| Crystal | System | Functional | Remark | Thermodynamic threshold energy at 0 K [eV] |
|---|---|---|---|---|
| gas-phase ion-pair formation e⁻ + SiMe3(OiPr) → SiMe2(OiPr)⁺ + CH3⁻ + e⁻ | - | PBE0-D3(BJ)//ωB97X-D3(BJ) | not checked against measurements | 9.76 |
| gas-phase ion-pair formation e⁻ + IrCp(CO)(py) → Ir(CO)(py)⁺ + Cp⁻ + e⁻ | py: pyridine | PBE0-D3(BJ)//ωB97X-D3(BJ) | not checked against measurements | 8.39 |
| loss of Cl⁻ from SnCl(NH$_{2}$) on gas-phase electron attachment to leave neutral Sn(NH$_{2}$) | - | ωB97M-V//ωB97X-D3(BJ) | not checked against measurements | 0.52 |
| dissociative electron attachment to gas-phase Co(CO)$_{3}$ producing Co(CO)$_{2}$⁻ and CO | - | ωB97M-V//ωB97X-D3(BJ) | not checked against measurements; a ground state's spin is unsure; spin-contaminated | 0.45 |
| the gas-phase dissociative ionization e⁻ + IrMe(CO)2 → Ir(CO)2 + CH3⁺ + 2 e⁻ | - | r2SCAN-D4//ωB97X-D3(BJ) | not checked against measurements | 12.53 |
| gas-phase dissociative ionization e⁻ + TiCpF2 → TiF2 + Cp⁺ + 2 e⁻ | - | ωB97M-V//ωB97X-D3(BJ) | not checked against measurements | 12.43 |
| the gas-phase dissociative electron attachment e⁻ + iPrNH2 → CH3CHNH2 + CH3⁻ | parent molecule: isopropylamine | PBE0-D3(BJ)//ωB97X-D3(BJ) | not checked against measurements | 3.41 |
| the gas-phase ion-pair formation e⁻ + Co(NMe2)2 → Co(NMe2)⁺ + NMe2⁻ + e⁻ | - | r2SCAN-D4//ωB97X-D3(BJ) | not checked against measurements | 9.15 |
| reaction CHF$_{2}$CH$_{2}$(g) + e⁻ → CHF$_{2}$(g) + CH$_{2}$⁻(g) | parent molecule: 2,2-difluoroethyl radical | B2GP-PLYP-D3(BJ)//ωB97X-D3(BJ) | not checked against measurements | 3.76 |
| the gas-phase ion-pair formation e⁻ + ZnMe(NEtMe) → ZnMe⁻ + NEtMe⁺ (rearranged) + e⁻ | - | B2GP-PLYP-D3(BJ)//ωB97X-D3(BJ) | not checked against measurements | 7.43 |
| gas-phase dissociative ionization e⁻ + GeMe3F → GeMe2F + CH3⁺ + 2 e⁻ | - | PBE0-D3(BJ)//ωB97X-D3(BJ) | not checked against measurements | 13.37 |
| the gas-phase ion-pair formation e⁻ + CH2=NH → HCNH⁺ + H⁻ + e⁻ | parent molecule: methanimine | r2SCAN-D4//ωB97X-D3(BJ) | not checked against measurements | 10.50 |
| polar dissociation of an isolated AlCl2(NCO) molecule to AlCl(NCO)⁺ and Cl⁻ by electron impact | - | ωB97M-V//ωB97X-D3(BJ) | not checked against measurements | 9.10 |
| dissociative electron ionisation of an isolated ZnF(NH$_{2}$) molecule into ZnF⁺, neutral NH$_{2}$ and 2 outgoing electrons | - | PBE0-D3(BJ)//ωB97X-D3(BJ) | not checked against measurements | 12.89 |
| electron-induced cleavage of a free SiCl$_{3}$(SH) molecule into neutral SiCl$_{3}$, the SH⁺ fragment ion and 2 outgoing electrons | - | r2SCAN-D4//ωB97X-D3(BJ) | not checked against measurements | 13.99 |
| the gas-phase ion-pair formation e⁻ + TaH2Cl → TaH2⁺ + Cl⁻ + e⁻ | - | ωB97M-V//ωB97X-D3(BJ) | not checked against measurements | 9.03 |